optB88-vdW//rev-vdW-DF2 run on HCOOH_ads on molybdenum (110) (remark: the same calculation in rev-vdW-DF2 missed its lab check on binding energies) finished: ΔG_ads (harmonic approximation, 200 °C, 10 Pa) = -0.40 eV, ΔG_ads (harmonic approximation, 300 °C, 10 Pa) = -0.13 eV, ΔG_ads (harmonic approximation, 400 °C, 10 Pa) = 0.14 eV